First-principles data

## YInN₂ in P4/nmm, No. 129, +1.5% (001) biaxial strain, out-of-plane dimension fixed
PBEsol results
elastic strain energy: 6.277 meV per atom
average in-plane normal stress (+ tensile, − compressive): 5.062 GPa